Computed values

HSE06+D3(BJ) predicts that C4H4Cl2HgN2 (#15) has a bulk modulus B of 15 GPa.

optB88-vdW gives the mercury chloride HgCl2 (#166) a bulk modulus B of 25 GPa.

DFT (PBEsol) predicts that RbY2TlSe4 (P-6m2) has a bulk modulus B of 42 GPa.

MACE-MPA-0 (machine-learned potential) predicts that the iron indium oxide FeInO4 (#14) has a bulk modulus B of 125 GPa.

hybrid DFT (HSE06) gives Zr2CuAs2 (P63/mmc) a bulk modulus B of 131 GPa.

MACE-MPA-0 (machine-learned potential) predicts that CrPt9Au2 (P4/mmm) has a bulk modulus B of 218 GPa.

MACE-MPA-0 (machine-learned potential) predicts that the strontium zinc oxide SrZnO2 (#166) has a bulk modulus B of 61 GPa.

PET-OMat-S (machine-learned potential) gives the cobalt rhodium arsenide CoRhAs2 (#26) a bulk modulus B of 154 GPa.

DFT (r2SCAN) gives CdHg4SeTe4 (#44) a bulk modulus B of 42 GPa.

DFT (PBEsol) gives the Mg-In-Ga-Sn compound MgIn2GaSn2 (#72) a bulk modulus B of 44 GPa.

DFT (PBEsol) gives MnFeZn4 (Immm) a bulk modulus B of 125 GPa.

DFT (PBEsol) predicts that the manganese tin tantalum oxide MnSn2TaO8 (#71) has a bulk modulus B of 188 GPa.

DFT (r2SCAN) predicts that the Ti-W-Co compound Ti5WCo4 (#123) has a bulk modulus B of 191 GPa.

PET-OMat-S (machine-learned potential) predicts that the hafnium vanadium silicide Hf2VSi2 (#127) has a bulk modulus B of 147 GPa.

DFT (PBEsol) predicts that the Ta-Mn-Au compound Ta2MnAu9 (#123) has a bulk modulus B of 173 GPa.

PET-OMat-S (machine-learned potential) predicts that the yttrium scandium indium nitride Y6ScInN8 (#10) has a bulk modulus B of 157 GPa.

MACE-MPA-0 (machine-learned potential) gives the Co-Ni-Pd compound CoNi3Pd4 (#160) a bulk modulus B of 176 GPa.

SevenNet-l3i5 (machine-learned potential) gives GdSbSO2 (#8) a bulk modulus B of 48 GPa.

PET-OMat-S (machine-learned potential) predicts that Ta3Au3Zn3Al2Ga (#2) has a bulk modulus B of 142 GPa.

SevenNet-l3i5 (machine-learned potential) predicts that Tl3ClBr2 (#164) has a bulk modulus B of 19 GPa.

SevenNet-l3i5 (machine-learned potential) gives the copper palladium cobalt oxide CuPdCo2O4 (#10) a bulk modulus B of 118 GPa.

DFT (PBEsol) predicts that EuCa2Sn4 (Immm) has a bulk modulus B of 40 GPa.

DFT (PBEsol) gives the Ti-Co-Cu compound Ti2CoCu (#139) a bulk modulus B of 153 GPa.

SevenNet-0 (machine-learned potential) gives BaNaSeF (#129) a bulk modulus B of 36 GPa.

DFT (PBEsol) gives Sr2Ag2PtO2Se2 (#139) a bulk modulus B of 80 GPa.

DFT (PBEsol) predicts that the Cd-Y-Pt compound Cd2YPt (#63) has a bulk modulus B of 96 GPa.

DFT (r2SCAN) predicts that the barium zirconium titanium nitride Ba2ZrTiN4 (#99) has a bulk modulus B of 108 GPa.

PET-OMat-S (machine-learned potential) predicts that the Ti-Co-Hg compound Ti4CoHg3 (#123) (lattice fixed to that of Ti4CoZn3) has a bulk modulus B of 235 GPa.

hybrid DFT (HSE06) predicts that the scandium chromium boride ScCr2B6 (#191) has a bulk modulus B of 213 GPa.

DFT (PBEsol) gives YCdAsO (#129) a bulk modulus B of 77 GPa.

DFT (PBEsol) gives the aluminum indium gallium nitride Al4InGaN2 (#187) a bulk modulus B of 92 GPa.

DFT (r2SCAN) predicts that KV2S2O (P4/mmm) has a bulk modulus B of 61 GPa.